DFT results

gas-phase formation of W(CH3)2F4 and Al(CH3)2F from W(CH3)F5 and Al(CH3)3 via ligand exchange
functional: ωB97X-D3(BJ)
first reactant's reacting W–F bond length: 1.84 Å
Mayer bond order (MBO) of the reactive W–F bond in the first reactant: 1.07
W Hirshfeld charge (first reactant): 0.93 e
R_Al–C (reacting bond in reactant 2): 1.96 Å
Mayer's bond order for the reacting aluminum-carbon bond in the second-listed reactant: 1.05
Hirshfeld charge on Al in the second reactant: 0.59 e